According to MACE-MPA-0 (machine-learned potential), Mg$_{3}$Pt$_{2}$In in P4/mmm has a cell volume per atom of 18 Å^3/atom. According to PET-OMat-S (machine-learned potential), YZnGa in P6$_{3}$mc (at 4 GPa) has a cell volume per atom of 19 Å^3/atom. According to LDA, Fe$_{2}$Pd$_{2}$Al in R$\bar{3}$m has a total magnetic moment per atom of 1.1 μB per atom. At the r²SCAN level, rock-salt YSb in Fm$\bar{3}$m shows a DOS within ~0.4 eV of E$_{F}$ of 0.105 states/eV per atom, a Hill shear modulus of 40.78 GPa, a VRH-averaged elastic modulus E of 101.0 GPa, an elastic modulus C$_{11}$ of 152.9 GPa, an elastic modulus C$_{12}$ of 19.99 GPa and an elastic modulus C$_{44}$ of 29.09 GPa. At the r²SCAN level, Ba$_{2}$MnZn$_{2}$As$_{2}$O$_{2}$ in I4/mmm shows a formation enthalpy of -1.6 eV/atom. At the LDA level, Pd$_{2}$AgAu in P2/m (remark: without LO-TO splitting) shows a highest Γ-point phonon frequency of 222 cm⁻¹. At the r2SCAN+D3(BJ) level, InCl$_{2}$Br in Cm shows a formation enthalpy of -1.4 eV/atom. At the r2SCAN+rVV10 level, Y$_{2}$Pt$_{6}$B in Fm$\bar{3}$m (on the lattice of Y2Ni6B) shows a DOS within ~0.2 eV of E$_{F}$ of 0.623 states/eV per atom. At the r2SCAN+D4 level, CdAsO$_{2}$Cl in P2$_{1}$/m shows a cell volume per atom of 17 Å^3/atom. According to GGA-PBEsol, Ruddlesden-Popper Ba2PbO4 in I4/mmm has a lowest zone-centre optic mode frequency (negative when imaginary) of 64.55 cm⁻¹, a relative permittivity ε$_{r}$ (electronic contribution, averaged over directions) of 5.141 and an isotropically averaged refractive index n(λ → ∞) of 2.268. According to optB86b-vdW, Heusler HfPd2Sn in Fm-3m has a cell volume per atom of 18 Å^3/atom. At the r2SCANh level, Sc$_{2}$CS in R3m (+1% biaxial strain in the (0001) plane) shows a theoretical E$_{gap}$ of 0.9 eV. According to GGA-PBEsol, Ba4CaTe5 in I4/mmm has a cell volume per atom of 40 Å^3/atom. At the vdW-DF-cx level, Mg$_{2}$Ir$_{3}$Sb in P$\bar{3}$m1 shows a formation enthalpy of -0.3 eV/atom. At the MACE-MPA-0 (machine-learned potential) level, CaSeO4 in I-4 (remark: doubtful: it relaxed to a cell whose proportions differ from the given one's by over 8%; without LO-TO splitting) shows a highest Γ-point phonon frequency of 824 cm⁻¹. According to HSE06, Sc$_{3}$NiCu$_{2}$ in Cmmm (-3% biaxial strain in the (001) plane) (remark: doubtful) has an energy relative to the unstrained structure of 15.10 meV atom⁻¹.